DFT results

zirconium oxide sulfide [P4̄m2], 10 GPa
functional: DFT (PBEsol)
density: 5.038 g/cm³
mean distance to the nearest neighbour: 2.240 Å
shortest distance from Zr to its first shell of neighbours: 2.152 Å
longest distance from Zr to its first shell of neighbours: 2.328 Å
change in volume: -19.17 %
experiment: ZrOS (phase not stated) at ambient pressure: density 4.87 g/cm³

GaIn₃N₄ [Pm]
functional: r2SCAN meta-GGA
density: 6.725 g/cm³
mean distance to the nearest neighbour: 2.055 Å
lattice constant a: 5.597 Å
lattice constant b: 3.452 Å
lattice constant c: 6.010 Å
β of the conventional cell: 90.09 °

boron monoarsenide [P6₃/mmc]
functional: r2SCAN+rVV10
density: 3.876 g/cm³
mean distance to the nearest neighbour: 1.944 Å
lattice constant a: 3.367 Å
mean distance from the As site to its 3 nearest neighbours: 1.944 Å
experiment: BAs (zincblende, F-43m): density 5.22 g/cm³ (300 K)

TaBiC₂ [P6₃mc]
functional: r2SCAN+D3(BJ)
density: 9.002 g/cm³
mean distance to the nearest neighbour: 2.116 Å
lattice constant a: 3.456 Å
lattice constant c: 14.76 Å
mean distance from the Ta site to its 4 nearest neighbours: 2.056 Å